rhombohedral Al₂Mg₆B₆O₅ (#166) by DFT-PBE => density 3.18 g/cm³, energy above competing phases 122 meV/atom, cohesive energy 4.98 eV/atom, states at Fermi level 0.07 per eV per atom
monoclinic HfSr₂O₄ (#14) by DFT-r2SCAN => energy of formation -3.45 eV per atom
orthorhombic Cr₂Pr₂Si₄C (#65) by DFT-PBE (remark: 4f moments left out) => net moment 0.21 μB per atom
rhombohedral TiCo₃O₆ (#146) by r2SCAN+U => density 5.39 g/cm³, energy above competing phases 144 meV/atom